detailed balance with unit sticking on rev-vdW-DF2 gives H₂O adsorbate on Al₃Ta(110), Al-terminated (remark: this method missed its lab check on binding energies) a log10 of the thermal desorption rate constant k_des in s⁻¹ at 200 °C of 9.9, a log10 of the thermal desorption rate constant k_des in s⁻¹ at 300 °C of 10.7 and a log10 of the thermal desorption rate constant k_des in s⁻¹ at 400 °C of 11.3.

detailed balance with unit sticking on optB88-vdW//rev-vdW-DF2 gives SiCl(CH₃)₃ on the (0001) surface of ruthenium (remark: the same calculation in rev-vdW-DF2 missed its lab check on binding energies) a log10 of the thermal desorption rate constant k_des in s⁻¹ at 200 °C of 8.1, a log10 of the thermal desorption rate constant k_des in s⁻¹ at 300 °C of 9.4 and a log10 of the thermal desorption rate constant k_des in s⁻¹ at 400 °C of 10.3.

detailed balance with unit sticking on rev-vdW-DF2 predicts that HF adsorbed on Al-terminated RuAl(100) (remark: this method missed its lab check on binding energies; some starts fell apart, so it may be short-lived) has a log10 of the thermal desorption rate constant k_des in s⁻¹ at 200 °C of 10.9, a log10 of the thermal desorption rate constant k_des in s⁻¹ at 300 °C of 11.4 and a log10 of the thermal desorption rate constant k_des in s⁻¹ at 400 °C of 11.8.

detailed balance with unit sticking on r2SCAN+rVV10//rev-vdW-DF2 predicts that MoOBr₄ on the Mo/Si-terminated (110) surface of tetragonal MoSi₂ (remark: the same calculation in rev-vdW-DF2 missed its lab check on binding energies) has a log10 of the thermal desorption rate constant k_des in s⁻¹ at 200 °C of -43.1, a log10 of the thermal desorption rate constant k_des in s⁻¹ at 300 °C of -32.5 and a log10 of the thermal desorption rate constant k_des in s⁻¹ at 400 °C of -25.1.

detailed balance with unit sticking on r2SCAN+rVV10//rev-vdW-DF2 predicts that the AlH₂(Me-amd) fragment at the Al/Ni-terminated NiAl (110) surface (Me-amd: N,N'-dimethylacetamidinate) (remark: the same calculation in rev-vdW-DF2 missed its lab check on binding energies) has a log10 of the thermal desorption rate constant k_des in s⁻¹ at 200 °C of -9.7, a log10 of the thermal desorption rate constant k_des in s⁻¹ at 300 °C of -5.0 and a log10 of the thermal desorption rate constant k_des in s⁻¹ at 400 °C of -1.7.

detailed balance with unit sticking on optB88-vdW//rev-vdW-DF2 predicts that N₂H₄ on the (110) surface of molybdenum (remark: the same calculation in rev-vdW-DF2 missed its lab check on binding energies) has a log10 of the thermal desorption rate constant k_des in s⁻¹ at 200 °C of -0.4, a log10 of the thermal desorption rate constant k_des in s⁻¹ at 300 °C of 2.6 and a log10 of the thermal desorption rate constant k_des in s⁻¹ at 400 °C of 4.7.

detailed balance with unit sticking on RPBE//rev-vdW-DF2 predicts that the TiF₄ adsorbate on a Si/Ti-terminated (131) slab of C54-type TiSi₂ (bulk axes a < b < c) (remark: the same calculation in rev-vdW-DF2 missed its lab check on binding energies; some starts fell apart, so it may be short-lived) has a log10 of the thermal desorption rate constant k_des in s⁻¹ at 200 °C of 0.4, a log10 of the thermal desorption rate constant k_des in s⁻¹ at 300 °C of 3.1 and a log10 of the thermal desorption rate constant k_des in s⁻¹ at 400 °C of 5.1.

detailed balance with unit sticking on RPBE//rev-vdW-DF2 predicts that CH₃C(CH₂)OH on the (211) surface of rhodium (remark: the same calculation in rev-vdW-DF2 missed its lab check on binding energies) has a log10 of the thermal desorption rate constant k_des in s⁻¹ at 200 °C of 10.6, a log10 of the thermal desorption rate constant k_des in s⁻¹ at 300 °C of 11.8 and a log10 of the thermal desorption rate constant k_des in s⁻¹ at 400 °C of 12.6.